r2SCAN+rVV10 gives orthorhombic Cd4SeTe3(010) surface [Pmm2] (CdTe termination above CdTe and CdSe and, on the other side, CdTe termination above CdSe) an avg. surface energy γs of 0.38 J m⁻² and an average of the principal surface stresses (mean of both faces, tension positive) of 0.4 N/m.

DFT (r2SCAN) gives a (201)-oriented surface of monoclinic V2Se (vanadium selenide) [C2/m] (Se termination above V and V) an E_surf of 1.08 J m⁻².

r2SCAN with HSE06 band edges predicts that V_Cu in monoclinic Cu2S3SiTeZn [Cm] (in the growth environment that most promotes this defect) has a formation energy with the Fermi level at midgap of -0.10 eV.

r2SCAN with HSE06 band edges gives H_i in monoclinic distrontium silicate (in the growth environment that most promotes this defect) a formation energy with the Fermi level at midgap of 1.15 eV.

r2SCAN with HSE06 band edges gives V_Se in stannite CuGaSe4Zn2 (in the growth environment that most promotes this defect) a ΔEf(q = +2) with the Fermi energy at the VBM of 1.20 eV, a ΔEf(q = +1) with the Fermi energy at the VBM of 1.91 eV, a ΔEf(q = 0) with the Fermi energy at the VBM of 2.32 eV, a ΔEf(q = -1) with the Fermi energy at the VBM of 3.96 eV and a ΔEf(q = -2) with the Fermi energy at the VBM of 5.74 eV.

hybrid DFT (HSE06) gives the (100) surface of Ba2TaO5 [Pnma] (ending in BaO2 over O, Ta and Ba, from the bulk band edges) an electron affinity (EA) of 4.20 eV.

hybrid DFT (HSE06) gives a (112)-oriented surface of tetragonal AlAsO4 (aluminum orthoarsenate) [I-4] (a half-occupied layer of O termination above 2 O and AlAs, from the bulk band edges) an ionisation energy of 10.91 eV.

hybrid DFT (HSE06) predicts that a (110)-oriented surface of orthorhombic MgHg2Te3 (magnesium mercury telluride) [Cmc2_1] (MgHgTe2 termination above MgHgTe2, from the bulk band edges) has an electron affinity (EA) of 4.47 eV.

DFT (r2SCAN) gives the (100) surface of BaNb8O14 [Pbam] (ending in 3 O over O, from the bulk band edges) an ionisation energy of 5.51 eV.

r2SCAN+rVV10 with HSE06 band edges predicts that interstitial Se in InAsSe3 [Cmc21] has a transition level (2+/0) above Ev of 0.34 eV and a transition level (2+/0) below Ec of 0.89 eV.

DFT (r2SCAN) gives a (001)-oriented surface of tetragonal Rb2HgO2 (rubidium mercury oxide) [I4/mmm] (Rb termination above O) an outward relaxation of surface Rb atoms relative to the slab center of 0.01 Å.

r2SCAN+rVV10 with HSE06 band edges predicts that V_Ti in tetragonal Ba3TiS5 (barium titanium sulfide) [I4/mcm] (remark: further charges may be stable) has a transition level (2+/0) above Ev of 0.74 eV, a transition level (2+/0) below Ec of 1.47 eV, a transition level (0/2-) above Ev of 1.24 eV, a transition level (0/2-) below Ec of 0.97 eV, a transition level (2-/4-) above Ev of 1.66 eV and a transition level (2-/4-) below Ec of 0.54 eV.

r2SCAN with HSE06 band edges gives Mg_Sc in rhombohedral Sc3InS6 (scandium indium sulfide) [R3] (Wyckoff site 3a, x = 0, y = 0, z = 0) (remark: further charges may be stable) a transition level (3+/-) above Ev of 0.34 eV and a transition level (3+/-) below Ec of 2.07 eV.

r2SCAN+rVV10 predicts that a (11-20)-oriented surface of rhombohedral Rb3Sc2Cl9 (rubidium scandium chloride) [R-3c] (Rb2Cl2 termination above RbCl, from the bulk band edges) has an electron affinity (EA) of 2.44 eV.

hybrid DFT (HSE06) gives the (130) surface of Ba2ZnBi2 [Ibam] (ending in Ba over Bi and BaBi, from the bulk band edges) an electron affinity (EA) of 2.24 eV.

hybrid DFT (HSE06) gives C8H8Cu2Mo4N4O13 [P-1] a computed single-layer band gap of 2.04 eV.

r2SCAN+rVV10 with HSE06 band edges predicts that monoclinic C4H4BrN2NaO3 [C2/c] (remark: only lower bounds) has a depth of the n-type pinning level below EC of 1.76 eV.

hybrid DFT (HSE06) gives the (001) surface of K3La(AsO4)2 [P21] (ending in O (out of KAsO) over KAs (out of KAsO) and O, from the bulk band edges) an electron affinity (EA) of 2.15 eV.

DFT (r2SCAN) predicts that a hole trapped by its own lattice distortion in trigonal BaNbO6Sb [P-31c] has an EST of 0.80 eV, an energy level above the valence band maximum of 2.38 eV and a lattice distortion energy of 1.58 eV.

DD-RSH-CAM gives Nb_Mo in triclinic MoO12Se3Y2 [P-1] a transition level (+/-) above Ev of 2.28 eV and a transition level (+/-) below Ec of 3.09 eV.

DFT (r2SCAN) predicts that monoclinic Zr4N3 (zirconium nitride) [C2/m] has a volume per atom of 13.9 Å³/atom.

r2SCAN+rVV10 predicts that a (100)-oriented surface of tetragonal K2SeBr6 (potassium hexabromoselenate(IV)) [P4/mnc] (a half-occupied layer of Br termination above a half-occupied layer of Br and K2SeBr2) has an E_surf of 0.19 J m⁻².

hybrid DFT (HSE06) gives the Al_Zr-Ca_Zr complex in monoclinic zirconium(IV) oxide a metastable triple acceptor level (2-/3-) above Ev of 1.70 eV and a metastable triple acceptor level (2-/3-) below Ec of 3.50 eV.

r2SCAN+rVV10 predicts that the (10-10) surface of Sc3AsTe3 [P63/m] (ending in Te over Sc) has an outward relaxation of surface Te atoms relative to the slab center of 0.15 Å.

r2SCAN with HSE06 band edges gives Pr_La in hexagonal La3MgAlS7 (lanthanum magnesium aluminum sulfide) [P6_3] (in the growth environment that most promotes this defect) a formation energy with the Fermi level at midgap of 0.00 eV.

r2SCAN+rVV10 with HSE06 band edges gives V_S in orthorhombic Ba2BiInS5 (barium bismuth indium sulfide) [Cmc2_1] (Wyckoff site 4a, x = 0, y = 0.5, z = 0.91) (remark: further charges may be stable) a transition level (2+/0) above Ev of 1.03 eV and a transition level (2+/0) below Ec of 1.24 eV.

hybrid DFT (HSE06) gives Vac_V in tetragonal VO(PO4) (oxovanadium(V) phosphate) [P4/n] (remark: further charges may be stable) a donor level (+/0) above Ev of 1.26 eV, a donor level (+/0) below Ec of 1.85 eV, an acceptor level (0/-) above Ev of 1.44 eV, an acceptor level (0/-) below Ec of 1.66 eV, a transition level (-/5-) above Ev of 2.92 eV and a transition level (-/5-) below Ec of 0.18 eV.

DFT (r2SCAN) gives a (101)-oriented surface of orthorhombic ScCoSi (scandium cobalt silicide) [Pnma] (ScSi termination above Sc) a work function φ of 3.35 eV.

DFT (r2SCAN) gives F_i in α-quartz silicon(IV) oxide (remark: F_i(+1) can rearrange into a lower defect; F_i can rearrange into a lower defect) a donor level (+/0) above Ev of -0.11 eV.

r2SCAN+rVV10 with HSE06 band edges predicts that O_Bi in cubic La-Cu-Bi compound La3Cu3Bi4 [I-43d] (in the growth environment that most promotes this defect) has a formation energy with the Fermi level at midgap of 3.90 eV.

DFT (r2SCAN) predicts that a (10-10)-oriented surface of hexagonal Ca3AuAl3Si2 (calcium gold aluminum silicide) [P-62m] (Ca termination above Si) has an E_surf of 1.10 J m⁻².

r2SCAN with HSE06 band edges gives Co_In in wolframite-type indium orthovanadate (remark: further charges may be stable) an acceptor level (0/-) above Ev of 1.78 eV and an acceptor level (0/-) below Ec of 1.25 eV.